CaBi (space group P63/mmc), -0.8% biaxial strain in the (0001) plane
functional: DFT (PBEsol)
DOS near E$_F$ (about ±0.2 eV): 0.342 states/eV per atom
mean Fermi velocity ⟨v$_F$⟩: 7.792 10⁵ m/s
average in-plane normal stress (+ tensile, − compressive): -0.678 GPa

Fe$_5$Pt (space group Cmmm, #65)
functional: rVV10
DOS near E$_F$ (about ±0.2 eV): 0.812 states/eV per atom
spin polarisation near the Fermi level: -19.44 %
maximum local spin moment: 2.604 μ_B

rutile-type osmium dioxide, strained +5.4% in shear between [110] and [001]
functional: optB86b-vdW
DOS near E$_F$ (about ±0.2 eV): 0.533 states/eV per atom
E$_{strained}$ − E$_{unstrained}$: 10.07 meV atom⁻¹
shearing stress (τ): 5.489 GPa

famatinite-type Cu$_3$AsSe$_4$
functional: r2SCAN+D4
DOS near E$_F$ (about ±0.2 eV): 0.242 states/eV per atom

InZnAs2 (space group P2/m)
functional: optB88-vdW
DOS near E$_F$ (about ±0.2 eV): 0.392 states/eV per atom
mean Fermi velocity ⟨v$_F$⟩: 7.694 10⁵ m/s

tantalum dioxide (space group P$\bar{3}$m1, #164)
functional: SCAN
DOS near E$_F$ (about ±0.2 eV): 0.702 states/eV per atom
mean Fermi velocity ⟨v$_F$⟩: 3.119 10⁵ m/s

K$_2$TiNbO$_6$ (space group Fm$\bar{3}$m, #225)
functional: DFT-LDA
DOS near E$_F$ (about ±0.2 eV): 0.447 states/eV per atom

Ge$_9$C (space group R3m, #160), uniaxially strained by -1.6% along [0001]
functional: DFT (PBEsol)
DOS near E$_F$ (about ±0.2 eV): 0.080 states/eV per atom
E$_{strained}$ − E$_{unstrained}$: 2.725 meV atom⁻¹
σ (uniaxial, tension positive): -2.632 GPa

Pb$_2$MgSn$_2$S$_5$ (space group R$\bar{3}$m, #166)
functional: optB86b-vdW
DOS near E$_F$ (about ±0.2 eV): 0.018 states/eV per atom

ZrMgSi (space group P$\bar{6}$m2, #187), in the unit cell of ZrZnSi
functional: HISS
DOS near E$_F$ (about ±0.2 eV): 0.122 states/eV per atom

Nb$_2$AlN (space group P6$_3$/mmc, #194)
functional: DFT-LDA
DOS near E$_F$ (about ±0.2 eV): 0.280 states/eV per atom

HfGa$_2$Al (space group I4/mmm, #139), in the unit cell of TaGa$_2$Al
functional: WC
DOS near E$_F$ (about ±0.2 eV): 0.272 states/eV per atom
mean Fermi velocity ⟨v$_F$⟩: 7.248 10⁵ m/s

LaTiPt$_2$Zn (space group I$\bar{4}$m2, #119), ε$_{biax}$ = +1.5% in the (100) plane
functional: OFR2
DOS near E$_F$ (about ±0.2 eV): 1.019 states/eV per atom

Mg3SnS4 (space group P4/mmm)
functional: DFT (r2SCAN)
DOS near E$_F$ (about ±0.2 eV): 0.018 states/eV per atom

Zr$_2$Ta$_2$Rh (space group I4/mmm, #139)
functional: TM
DOS near E$_F$ (about ±0.2 eV): 1.011 states/eV per atom

RhCuAl$_4$ (space group R$\bar{3}$m, #166)
functional: rMS-RPBEl
DOS near E$_F$ (about ±0.2 eV): 0.355 states/eV per atom

β-molybdenum monoboride, +1.6% biaxial strain parallel to (001), zero out-of-plane strain
functional: DFT (PBEsol)
DOS near E$_F$ (about ±0.2 eV): 0.483 states/eV per atom
mean Fermi velocity ⟨v$_F$⟩: 5.603 10⁵ m/s
E$_{strained}$ − E$_{unstrained}$: 12.01 meV atom⁻¹
average in-plane normal stress (+ tensile, − compressive): 11.30 GPa

RuIr2Ag (space group P3m1)
functional: DFT-LDA
DOS near E$_F$ (about ±0.2 eV): 1.171 states/eV per atom
mean Fermi velocity ⟨v$_F$⟩: 3.396 10⁵ m/s

BaAu$_2$Sn (space group R$\bar{3}$m, #166)
functional: MS-PBEl
DOS near E$_F$ (about ±0.2 eV): 0.425 states/eV per atom
mean Fermi velocity ⟨v$_F$⟩: 7.324 10⁵ m/s

MoGeSi (space group Cmmm)
functional: WC
DOS near E$_F$ (about ±0.2 eV): 0.134 states/eV per atom

SrCa$_2$Ga$_3$ (space group P4/mmm, #123)
functional: r2SCAN+SOC
remark: doubtful
DOS near E$_F$ (about ±0.2 eV): 0.524 states/eV per atom

CaCuAsN (space group P4/nmm, #129)
functional: hybrid DFT (HSE06)
DOS near E$_F$ (about ±0.2 eV): 0.163 states/eV per atom
shear modulus (VRH average): 46.86 GPa
aggregate Young's modulus Y (VRH): 120.1 GPa
c$_{11}$: 134.8 GPa
c$_{12}$: 54.92 GPa
c$_{13}$: 61.15 GPa

Pt$_3$TeS$_5$ (space group Cm, #8), uniaxially strained by +1.5% along [010]
functional: r2SCAN+D3(BJ)
DOS near E$_F$ (about ±0.2 eV): 0.099 states/eV per atom
E$_{strained}$ − E$_{unstrained}$: 2.054 meV atom⁻¹
σ (uniaxial, tension positive): 2.198 GPa

SrAg$_2$Al (space group R3m, #160)
functional: hybrid DFT (HSE06)
DOS near E$_F$ (about ±0.2 eV): 0.443 states/eV per atom
mean Fermi velocity ⟨v$_F$⟩: 7.635 10⁵ m/s